Computed values

r2SCAN+U+rVV10 gives the (001) surface of CuMg2V2O8 [P21/c] a surface energy of 1.15 J/m2.
r²SCAN predicts that Zr8C4O3(2 0 -1) surface [C2/m, No. 12] has a surface energy of 1.69 J/m2.
r²SCAN gives G-type La2Si2O7(1 0 -2) surface a surface energy of 0.81 J/m2.
r²SCAN predicts that the (131) surface of SrSmGa3O7 [Cmm2] has a surface energy of 1.13 J/m2.
r²SCAN gives BaBe3O4(0001) surface [P-62c, No. 190] a surface energy of 0.76 J/m2.
r2SCAN+U gives Ti2V4O9(01-11) surface [P-3c1, No. 165] a surface energy of 1.67 J/m2.
r²SCAN gives stannite-type Cu2HgSiTe4(0 0 1) surface a surface energy of 0.32 J/m2.
r²SCAN predicts that spinel Y2MgSe4(1 1 1) surface (remark: perhaps lowered by a distortion) has a surface energy of 0.70 J/m2.
r²SCAN gives ZrNb2Fe9(02-21) surface [R-3m, No. 166] a surface energy of 2.50 J/m2.
GGA-PBEsol gives the (100) surface of ScPdGa [Pnma] a surface energy of 1.52 J/m2.
r²SCAN gives CrNb8Mo3O32(0 0 1) surface [P1, No. 1] (without spin polarization) (remark: may be polar) a surface energy of 0.79 J/m2.
r2SCAN+rVV10 gives InTeS(0 1 1) surface [P21/c, No. 14] a surface energy of 0.44 J/m2.
GGA-PBEsol predicts that YHfN2(10-17) surface [R-3m, No. 166] has a surface energy of 1.92 J/m2.
r²SCAN gives ε-NbN(10-11) surface [P63/mmc, No. 194] a surface energy of 1.59 J/m2.
r2SCAN+rVV10 gives the (010) surface of AgMg2GaS4 [Pmn21] a surface energy of 0.64 J/m2.
r2SCAN+rVV10 predicts that LiPbInO4(0 0 1) surface [P4322, No. 95] (remark: may be polar) has a surface energy of 1.22 J/m2.